Computed values

Q: What does PBEsol give for Ga₂AlP₃ [No. 156]?
A: The calculated band gap is 1.3 eV.